DFT-r2SCAN gives one Ag atom inserted into an a-C:H network containing 36% hydrogen (in charge state 0, mean value across supercells) (remark: the glass is a bond-switching model; charge or spin leaves the guest in some cells) a Q_Bader(Ag) at the saddle point of the migration path of 0.22 e, a total magnetization at the diffusion saddle point of 1 Bohr magnetons, a d_min(Ag–X), X = any atom, migration saddle point of 2.07 angstrom and an elastic strain energy of the glass network at the migration transition state of 1.68 eV.
transition-state theory with Eckart tunneling on CCSD(T)//ωB97X-D3(BJ) gives the gas-phase reaction Cu(acac) + H2O → CuH(acac)(OH) (acac: acetylacetonate) (remark: the same calculation in ωB97M-V missed its lab check on rates; in ωB97M-V at 300 °C it's limited by the product's own Gibbs energy, so only an upper bound; a species has a lower, rearranged form; may be far slower at low pressure; its basis overbinds saddles with such heavy atoms, so the barrier is probably too low) a log10 of the high-pressure-limit rate constant (cm³ molecule⁻¹ s⁻¹) at 100 °C of -24.3, a log10 of the high-pressure-limit rate constant (cm³ molecule⁻¹ s⁻¹) at 200 °C of -22.0, a log10 of the high-pressure-limit rate constant (cm³ molecule⁻¹ s⁻¹) at 300 °C of -20.4 and a log10 of the high-pressure-limit rate constant (cm³ molecule⁻¹ s⁻¹) at 400 °C of -19.3.
r2SCAN-D4/SMD//B3LYP-D4 predicts that the solution-phase oxidation by HO2⁻ of the Si–Si linkage in SiH(SiH3)2–SiH3 (a cluster mimicking silicon, with water as solvent) (1 M etchant, +6 explicit H2O, multi-step oxidation) (remark: this method missed its lab check) has a ΔGRC relative to isolated reactants (T = 25 °C) of 34.3 kJ mol⁻¹, a free energy of the Si–O bond-forming transition state TS1 relative to the isolated reactants at 25 °C of 40.4 kJ mol⁻¹, a Gibbs energy change on forming the intermediate (bond not yet broken) from the isolated reactants at 25 °C of 25.5 kJ mol⁻¹, a ΔG_rel(TS2) vs. separated reactants, 2 Si-O bonds made, Si-Si and O-O broken, 25 °C of 22.0 kJ mol⁻¹ and a relative free energy of the product complex (PC) at 25 °C, with the sum of the isolated reactants set to zero of -467.1 kJ mol⁻¹.
G0W0@ωB97X-D3(BJ)//ωB97X-D3(BJ) predicts that gaseous TaEt (name: ethyltantalum) (remark: not checked against measurements) has an ionization energy of occupied level 7, counted from the highest, degenerate levels grouped of 14.6 eV, an ionization energy of occupied level 8, counted from the highest, degenerate levels grouped of 15.3 eV, an ionization energy of occupied level 9, counted from the highest, degenerate levels grouped of 20.0 eV and an ionization energy of occupied level 10, counted from the highest, degenerate levels grouped of 23.9 eV.